DFT-HSE06 predicts that zinc on the aluminum site (13-fold site) in Ti₆Ir₇Al₁₆ (Fm-3m) (1 out of 16) (remark: doubtful) has a near-Fermi-level density of states (DOS, window half-width ≈ 0.4 eV) of 0.462 states/eV per atom.